monoclinic BaAg2SnS2Se2 (space group C2), (001) in-plane biaxial strain of +1% by HSE06 hybrid DFT → V/N 28 A^3/atom
FeRu2Al (space group R-3m) by r2SCAN meta-GGA → calculated E_g 0.0 eV
SrAl4O7 (space group C2/c), +1% uniaxial strain along [010] by DFT (PBEsol) → E(ε) − E(0) 0.632 meV atom⁻¹, uniaxial normal stress (compression negative) 1.560 GPa
cubic BaSi2, (001) in-plane biaxial strain of -2.4% by PET-OMat-S (machine-learned potential) → E(ε) − E(0) 6.538 meV atom⁻¹, ⟨σ_∥⟩ (tension positive) -1.737 GPa
monoclinic CoTe5 (space group P2/m), at p = 3 GPa by BEEF-vdW → lowest ω_opt(Γ) (< 0 if imaginary) -41.38 1/cm
Ba2SrCaCu (space group P4/mmm), on the lattice of Ba2SrCaAg by r2SCAN-L → calculated E_g 0.0 eV
trigonal Ga2AlBP4 (space group P3m1) by r2SCAN meta-GGA → calculated E_g (direct) 0.940 eV
monoclinic GaBrI2 (space group C2/m), at p = 1.5 GPa by HSE06+D3 → lowest ω_opt(Γ) (< 0 if imaginary) 26.82 1/cm
monoclinic GeO2 (space group P21/c), in the TiO2 lattice by DFT (PBEsol) → lowest ω_opt(Γ) (< 0 if imaginary) 63.42 1/cm
orthorhombic LuAlTa2O8 (space group Imm2), in the ScAlTa2O8 lattice by HSE12 → calculated E_g 5.0 eV
tetragonal BeZn3S4 (space group I-42m) by SG4 (remark: without LO-TO splitting) → highest-frequency Γ mode without LO–TO splitting 538 1/cm
TaWZr2C4 (space group Pmm2) by HSE06 hybrid DFT → mean density of states in a window of roughly ±0.2 eV centred on E_F 0.456 states/eV per atom
Mg2SnSiO6 (space group C2/m) by DFT (PBEsol) → density 5.074 g/cm^3, average nearest-neighbor distance 1.930 Å, a 9.457 Å, b-axis lattice constant 2.855 Å, unit-cell edge length c 7.086 Å, conventional-cell β 94.46 deg
ScCu2Zn (space group Fm-3m) by TM → heat of formation -0.2 eV/atom
orthorhombic BaNi3O4 (space group Cmmm) by HSE06 hybrid DFT → net magnetic moment μ 0.2 μ_B/atom
rhombohedral HfSn2S6 (space group R-3), at p = 2 GPa by PET-OMAD-S+D3(BJ) (machine-learned potential) → V/N 20 A^3/atom
tetragonal Na2MgGeTe4 (space group I-42m) by TM → heat of formation -0.6 eV/atom
orthorhombic Al2Ga2AsSb3 (space group Pmm2) by DFT (PBEsol) → VRH shear modulus G 32.19 GPa, E_VRH 81.12 GPa, frequency of the highest optical mode at Γ in the computed cell 332.8 1/cm, E_mix (ref. Ga4AsSb3 and Al4AsSb3, both Pmm2) 4.602 meV atom⁻¹, polycrystalline Poisson's ratio ν (Hill average) 0.260, hardness (Vickers, empirical estimate) 4.861 GPa
Ti4SnPN2 (space group P-6m2) by AM05 → V/N 13 A^3/atom
monoclinic MgTiO3 (space group C2/m), in the MgSiO3 lattice by HSE06 hybrid DFT → calculated E_g 5.4 eV; vs experiment: unstrained MgTiO3 (R-3): band gap = 3.7 eV (298 K)
monoclinic Cu3In2GaTe6 (space group Cm) by HSE06 hybrid DFT → calculated E_g 0.0 eV
cubic Al2RuPd (space group Fm-3m), in the Hf2RuPd lattice by r2SCAN meta-GGA → mean density of states in a window of roughly ±0.2 eV centred on E_F 0.499 states/eV per atom
tetragonal Mo2Si (space group I4/mcm), in the Ta2Si lattice by r2SCAN meta-GGA (remark: without LO-TO splitting) → highest-frequency Γ mode without LO–TO splitting 404 1/cm
RbAgBr2 (space group R-3m) by r2SCAN meta-GGA → heat of formation -1.3 eV/atom